First-principles data

| Compound | Space group | Case | Theory | Remark | Substitution energy [eV] |
|---|---|---|---|---|---|
| rhombohedral LaGaO3 | R-3c | Ge substituting for Ga, 1 in 6 | DFT-LDA | doubtful: it includes the strain energy of another functional's geometry | 2.38 |
| AgCd2GaS4 | Pmn21 | Pt substituting for Ag, 1 in 4 | r2SCAN+rVV10 | doubtful: it includes the strain energy of another functional's geometry | 1.72 |
| Cs2Ag2TiS4 | P42/mcm | Nb substituting for Ti, 1 in 4 | HSE06 hybrid DFT | - | 2.07 |
| AlB2-type TiB2 | P6/mmm | Cl substituting for B, 1 in 16 | DFT-LDA | doubtful: it includes the strain energy of another functional's geometry | 7.71 |
| As2S5 | No. 43 | Cl_{S} (next to 2 As), 1-in-30 replacement | DFT-LDA | doubtful: it includes the strain energy of another functional's geometry | 0.41 |
| chalcopyrite CdGeP2 | No. 122 | Zn_{Ge}, 1-in-8 replacement | DFT-LDA | doubtful: it includes the strain energy of another functional's geometry | 1.13 |
| Ag2TcBr6 | - | Zn_{Ag} in a sheet, 1-in-8 replacement | MS-B86bl | doubtful: it includes the strain energy of another functional's geometry | -1.29 |
| ordered YSc0.5In0.5N2 | No. 160 | Ti_{In}, 1-in-4 replacement | PET-MAD-S 1.6+D3(BJ) (machine-learned potential) | - | -3.28 |
| ordered Hf0.2Ti0.8Te2 | No. 164 | Se_{Te} (site 5 of 5), 1-in-30 replacement | HSE06+D3(BJ) | doubtful: it includes the strain energy of another functional's geometry | -0.59 |
| BaCN2 | R-3c | B substituting for C, 1 in 12 | AM05 | doubtful: it includes the strain energy of another functional's geometry | 1.17 |
| Sc2HfP2 | P4/mbm | Se substituting for P, 1 in 16 | HSE06 hybrid DFT | doubtful: it includes the strain energy of another functional's geometry | 0.26 |
| YAgZrS4 | No. 74 | Br_{S} (next to 1 Ag, 2 Y and 1 Zr), 1-in-16 replacement | SevenNet-l3i5 (machine-learned potential) | - | -0.15 |
| ordered In0.8Al0.2P0.8Sb0.2 | No. 119 | As_{P} (next to 4 In), 1-in-12 replacement | SG4 | doubtful: it includes the strain energy of another functional's geometry | 0.02 |
| ordered Mg0.125Cd0.875Te | No. 8 | Cl_{Te} (site 3 of 8), 1-in-24 replacement | DFT (PBEsol) | - | 0.31 |
| Mg2Sc2Ir4B | No. 139 | Sn_{Mg}, 1-in-8 replacement | GAM | doubtful: it includes the strain energy of another functional's geometry | -0.03 |
| MoCo3Si5 | I-4m2 | Ir substituting for Co (next to 8 Si), 1 in 12 | N12 | - | 0.15 |